First-principles data

Cu4 Pd15 Sc1 [P4/mmm], (115) face | RPBE | Ead of H using RPBE -0.54 eV
Be1 Se4 Zn3 [P-43m], (100) face | RPBE | Ead of H using RPBE 1.46 eV
Au7 Ba2 Ga12 [P-3], (0001) face | RPBE (remark: relaxed again to a volume 8% larger than its try's) | Ead of H using RPBE 0.277 eV
Nb3 Te2 [I4/mmm], (001) face | RPBE | Ead of H using RPBE 0.30 eV | Ead of Cl using RPBE 0.31 eV | RPBE adsorption energy difference E_ads(H) − E_ads(Cl) -0.01 eV
HgCd2S3 [Cc], (010) surface | RPBE (remark: relaxed again to a volume 9% larger than its try's) | Ead of H using RPBE 0.67 eV
Sc4PtGe3 [Pmm2], (001) surface, slab: large | RPBE | Ead of H using RPBE -0.12 eV | RPBE-calculated adsorption energy E_ads for NH2 -0.74 eV | ΔE(*H) − ΔE(*NH2) (GGA-RPBE) 0.62 eV
inverse Heusler Fe2CoSi, (110) face | RPBE | Ead of H using RPBE -0.67 eV | Ead of N using RPBE -0.54 eV | RPBE adsorption energy difference E_ads(H) − E_ads(N) -0.13 eV
Pd4AuB [C2/m], (10-1) surface | RPBE | Ead of H using RPBE -0.14 eV
Ge1 Sc1 Se1 [P4/nmm], (001) face | RPBE | Ead of H using RPBE 0.43 eV | RPBE-calculated adsorption energy E_ads for OH -0.09 eV | ΔE(*H) − ΔE(*OH) (GGA-RPBE) 0.52 eV
Ba2 Rh3 [P-3m1], (0001) face, slab: large | RPBE | Ead of H using RPBE -0.188 eV
Nb1 Ni1 Si1 [Pnma], (210) face | RPBE | Ead of H using RPBE -0.63 eV | Ead of S using RPBE -1.87 eV | RPBE adsorption energy difference E_ads(H) − E_ads(S) 1.24 eV
YAgBi2 [P4/nmm], (001) surface | RPBE | Ead of H using RPBE 0.229 eV | RPBE-calculated adsorption energy E_ads for CO -0.70 eV | ΔE(*H) − ΔE(*CO) (GGA-RPBE) 0.92 eV